Computed values

Q: What does hybrid DFT (HSE06) give for S on the O site (S_O) in monoclinic hafnium oxide (Wyckoff 4e, neighbour shell 3 × Hf + 1 × O, d_avg = 2.19 Å) (remark: a charge may not be stable; the host's gap may be too narrow)?
A: The transition level below conduction band (0/-2) is 0.06 eV.

Task: estimate the TASK result for interstitial C near the interface of nitrided SiO2 on the polar faces of 4H-SiC (0.6 Å into the amorphous SiO2 from interface 2, the C face, (000-1), of 4H-SiC against nitrided SiO2, bonded to 1 C + 1 O at charge +2, bonded to 1 C + 1 O + 1 Si at charge -2) (remark: one site in one model; shallow levels aren't counted; includes a wider rearrangement of the stack).
Answer: stable charge with the Fermi level at the VBM of 4H-SiC 2 e and stable charge with the Fermi level at the CBM of 4H-SiC 0.00 e